Simulation summary

CaCsSCl [#160] by optPBE-vdW (remark: doubtful) → hole effective mass m_h* harmonically averaged over directions 1.814 mₑ
WCu4Al3 [I4/mmm] by DFT (LDA) → calculated band gap 0.00 eV
Sc2NiSb [#38] by DFT-PBEsol → calculated band gap 0.00 eV
ClF3 [Cmc21] by r2SCAN+D3(BJ) (remark: doubtful: it relaxed to a cell whose proportions differ from the given one's by over 8%; without LO-TO splitting) → highest-frequency Γ mode without LO–TO splitting 753 cm⁻¹
BaSrCdAs2 [#36] by DFT-r2SCAN → average volume per atom 30.6 Å³/atom
Nb5Cr [#65], under an applied pressure of 20 GPa by DFT-r2SCAN → calculated band gap 0.00 eV
Ga4AlP2As3 [R3m], +3% biaxial strain in the (0001) plane by DFT-PBEsol (remark: without LO-TO splitting) → highest-frequency Γ mode without LO–TO splitting 386 cm⁻¹
CuAl3As2Se2 [#115] by DFT-PBEsol → electron effective mass m* 0.12 mₑ
Cu2CdSiSTe3 [#8] by optB86b-vdW (remark: doubtful: it includes the strain energy of another functional's geometry) → E_f -0.22 eV/atom
CoNiAgAl [#25] by PBEsol+DMFT → largest long-lived d-shell local moment in the paramagnetic state 0.651 Bohr magnetons, instantaneous d-shell moment (maximum over sites) 1.530 Bohr magnetons, quasiparticle mass renormalization 2.104
AgAu [#51] by DFT-r2SCAN → electronic density of states near the Fermi level (within about 0.4 eV) 0.259 states/eV per atom, frequency of the highest optical mode at Γ in the computed cell 163.5 cm⁻¹, enthalpy of mixing ΔH_mix with respect to pure P63/mmc gold and P63/mmc silver -77.24 meV atom⁻¹
LaNi2PC [#63], cell parameters taken from LaNi2PN by PBEsol+DMFT → largest long-lived d-shell local moment in the paramagnetic state 0.074 Bohr magnetons, instantaneous d-shell moment (maximum over sites) 1.060 Bohr magnetons, quasiparticle mass renormalization 1.217
Ge4RuP4 [#1] by LAK → calculated band gap 1.57 eV
Pd2S2IBr3 [Pm] by r2SCAN+rVV10 → frequency of the lowest Γ-point optical mode (negative values denote imaginary frequencies) -98.28 cm⁻¹
InGa3P2Sb2 [#115] by LAK → average volume per atom 27.1 Å³/atom
rutile-type iridium oxide, +2% strain applied along the [110] axis by DFT-r2SCAN → electron-phonon resistivity at 300 K 9.4 micro-ohm cm [lab value: unstrained IrO2 (P42/mnm): resistivity = 50 μΩ cm (300 K)]